Simulation summary

Ca$_{8}$MgCd$_{3}$As$_{4}$Te$_{6}$ in No. 6 was studied in r2SCAN+rVV10, where its shear modulus equals 31 GPa and its Young's modulus equals 76 GPa.